First-principles data

Compound, Space group, System, Functional, Remark, Result
amorphous In-Ga oxide (In:Ga = 2:1), -, "In atom (bonded to 6 O; 2.90 Å from the defect) at an O vacancy with one H 4.3 Å away (charge -1; as H on metal; the missing O was bonded to 2 In and 1 Ga; the metals nearest to the vacant site are In at 1.8 Å, In at 2.0 Å, In at 2.2 Å, In at 2.3 Å and In at 3.8 Å)", LAK on r2SCAN geometries, "such values missed their lab check, which had only other elements; a learned potential made the glass; it may ionize in a larger cell; metals trap two of the electrons, and in HSE06 such forms are almost never as stable as charge +1", ¹¹⁵In NMR quadrupolar coupling parameter C_Q -279 MHz
amorphous In-Ga-Zn oxide (In:Ga:Zn = 1:3:2), -, "Ga atom (bonded to 4 O at 1.79 to 1.88 Å), defect-free, quenched sample 6", r2SCAN with semicore states, such values missed their lab check; a learned potential made the glass, NQCC C_Q for Ga-71 20.5 MHz
(001)-oriented polar orthorhombic Hf0.5Zr0.5O2 (space group Pca2_1) between short-circuited (110)-oriented molybdenum electrodes, -, "8 cation planes thick, ordered alloy, bcc Mo strained to fit the film, abrupt single-domain model, polarization counted from cubic fluorite, with Hf in place of all the outermost cations at its top interface, polarized away from the top interface", PBEsol on r2SCAN+rVV10 geometries, the same calculation in HSE06 missed its lab check, Φ_n (P pointing away from the interface) 1.31 eV; electron barrier height for polarization directed toward the interface 1.39 eV; hole SBH at the interface on the tail side of the polarization vector 2.73 eV; hole injection barrier at the electrode to which the polarization points 2.65 eV
aqueous [Rh(C3H4N2)(H2O)5]³⁺ ion, -, "octahedral, singlet, ligand bound by 1 ring N, protonated at ring N; ligand, in any protonation state: imidazole", B3LYP-D4/C-PCM with 12 explicit outer waters, -, average distance from rhodium to the nitrogen donor in the ligand's ring 1.999 Å; Rh–water bond distance (avg.) 2.061 Å; H-bond count with outer waters (solute as donor) 10; no. of H-bonds accepted from outer H₂O 3
cubic SrTiO3 (Pm-3m) with Cl on 1.23% of the O sites (6.2×10²⁰ cm⁻³), -, "periodic array of neutral dopants, at the undoped r2SCAN lattice, no spin-orbit coupling", LAK on r2SCAN geometries, not checked against measurements; forms that distort the whole host were lower, zone-folding-corrected Fermi velocity ratio v_F(doped)/v_F(undoped band) 0.99; Fermi-surface spectral weight of the unfolded band 96 %; Cl-projected weight of the band at E_F 0.1 %; percentage contribution of the replaced atom to the undoped band at the Fermi level 0.0 %
alpha-Al2O3, R-3c, "calcium dopant on an aluminum site neighboring a calcium dopant on an aluminum site (Ca_Al–Ca_Al), charge -1, spin 1/2, about C1 symmetry, nucleus: Al with 6 O at 1.85 to 1.98 Å, 2.76 Å from the atom with the most spin", r2SCAN on HSE06 geometries, -, ²⁷Al C_Q -2.67 MHz; Voronoi spin population of the atom -0.004 electrons
t-phase Hf0.75Zr0.25O2 (P42/nmc) with 6.25% Ca (cation-site basis) and 3.12% compensating O vacancies (O-site basis), -, "zero external stress, random alloy modelled by one Hf23Zr7Ca2O62 SQS", DFT-PBEsol, "not checked against measurements; the tetragonal cell is distorted, and is tetragonal only on average", pseudocubic short-axis length 5.091 Å; second-longest pseudocubic lattice parameter 5.092 Å; longest pseudocubic lattice parameter 5.131 Å
gas-phase adduct of Pt(CH3)2(CO) with CH3OH preceding oxidative addition to form PtH(CH3O)(CH3)2(CO), -, singlet spin state, r2SCAN-D4//ωB97X-D3(BJ), not checked against measurements, "H(298 K) − ΣH(free reactants, 298 K) -72.6 kJ/mol"